Simulation summary

According to r2SCAN+rVV10, ordered Ta1.5Nb0.5WCo in Pmm2, no. 25 (on the lattice of Ta3NbW2Ru2) has a net magnetic moment of 0.32 μB per atom.
According to HSE06, InB3PBi3 in Pmm2 (remark: doubtful: it includes the strain energy of another functional's geometry) has a formation energy of 0.56 eV per atom.
According to r2SCAN+D3(BJ), MoVS2Te2 in R3m, no. 160 (on the lattice of WMoS2Te2) has a net magnetic moment of 0.15 μB per atom.
According to PBEsol, FrKLuAgCl6 in F-43m has a lowest optical phonon at the zone centre (negative if imaginary) of -44.93 cm⁻¹, a mean electronic relative permittivity of 3.302, an onset of strong absorption (10 per μm) of 4.375 eV, a reflectance at 589 nm of 10.41 %, a refractive index at 589 nm of 1.952 and an extinction coefficient at 589 nm of 0.000.
At the HSE06 level, Zr2Ni4GaSb in P-3m1 (+2% uniaxial strain along [1-100]) shows a density of states within about 0.2 eV of the Fermi level of 0.417 states/eV per atom, an energy relative to the unstrained cell of 3.451 meV/atom and a uniaxial stress, positive in tension of 3.688 GPa.
At the SOGGA level, In3Zn5La2 in P-4m2, no. 115 shows a volume of 21.2 Å³ per atom.
At the PET-OMat-S (machine-learned potential) level, AlMo3C2 in P63/mmc, no. 194 (on the lattice of Mo3GaC2) shows an elastic constant C44 of 130.9 GPa, a Poisson's ratio (Hill average) of 0.275, a longitudinal speed of sound in a polycrystal of 6.830 km/s, a transverse speed of sound in a polycrystal of 3.807 km/s and an elastic Debye temperature of 544.5 K.
At the r²SCAN level, Ga2AgLiSe4 in I-4, no. 82 shows a bulk modulus of 47 GPa.
At the MACE-MPA-0 (machine-learned potential) level, YCoGe in P63/mmc shows a shear modulus (Hill average) of 41.85 GPa, a Young's modulus (Hill average) of 108.7 GPa, an elastic constant C11 of 172.5 GPa, an elastic constant C12 of 78.00 GPa, an elastic constant C13 of 74.28 GPa and an elastic constant C33 of 83.13 GPa.
According to rev-vdW-DF2, indium monosulfide (InS) in P63/mmc, no. 194 (at 2 GPa) has a hole mass (harmonic mean over directions) of 0.221 m_e.
According to LDA, CaFe2Si2 in I4/mmm (-1% uniaxial strain along [001]) (remark: doubtful) has a volume of 14.4 Å³ per atom.
According to GW (G₀W₀@r2SCAN), Sr2NaO2I in R-3m (on the lattice of Sr2AgO2I) has a calculated smallest direct gap of 3.496 eV.
At the TM level, C3H9ClSi in P21/m, no. 11 (at 2 GPa) shows a mean electron effective mass of 0.58 electron masses.
According to LDA, KBeP in P63/mmc has a formation energy of -0.48 eV per atom.
According to r²SCAN, GaCoFeV in F-43m, no. 216 (remark: doubtful) has a volume of 11.6 Å³ per atom.
According to r²SCAN, a freestanding sheet of copper(II) chloride (CuCl2) (-1.2% uniaxial strain in its plane, at right angles to a shortest lattice vector) has an electron affinity of 6.30 eV.